Calculations on a single Pd adatom at a B step (with a triangular microfacet) of Ti(0001) with transition-state theory on PBEsol (remark: the same calculation in r2SCAN+rVV10 missed its lab check on barriers) yield a k_terrace per path for hopping (T = 25 °C) of 2.6e+09 s⁻¹, a k_terrace per path for hopping (T = 100 °C) of 1e+10 s⁻¹ and a k_terrace per path for hopping (T = 250 °C) of 4.7e+10 s⁻¹.
With transition-state theory on RPBE with PBEsol's prefactor, we obtain for an isolated palladium adatom at a B step on Pd(111) (remark: the same calculation in r2SCAN+rVV10 missed its lab check on barriers; the slab's magnetism may be an artefact; only a scale, as the barrier is under 3 kT) a k_terrace per path for hopping (T = 250 °C) of 1.6e+11 s⁻¹ and a k_terrace per path for hopping (T = 400 °C) of 2.7e+11 s⁻¹.
Calculations on a stepped Ta(110) surface with a single Co adatom at a close-packed step with transition-state theory on PBEsol (remark: the same calculation in r2SCAN+rVV10 missed its lab check on barriers; functionals disagree on its spin) yield a k_terrace per path for hopping (T = 25 °C) of 520 s⁻¹, a k_terrace per path for hopping (T = 100 °C) of 45000 s⁻¹, a k_terrace per path for hopping (T = 250 °C) of 7.1e+06 s⁻¹ and a k_terrace per path for hopping (T = 400 °C) of 1.2e+08 s⁻¹.
Calculations on a stepped Ni(100) surface with a single Co adatom at a close-packed step with transition-state theory on r²SCAN+rVV10 with RPBE's prefactor (remark: this method missed its lab check on barriers) yield a k_terrace per path for hopping (T = 25 °C) of 1.2 s⁻¹, a k_terrace per path for hopping (T = 100 °C) of 410 s⁻¹, a k_terrace per path for hopping (T = 250 °C) of 310000 s⁻¹ and a k_terrace per path for hopping (T = 400 °C) of 1.2e+07 s⁻¹.